Simulation summary

| Formula | Space group | Theory | Formation energy per atom [eV per atom] |
|---|---|---|---|
| MgTi2B6 | R-3m | GGA-PBE | -0.69 |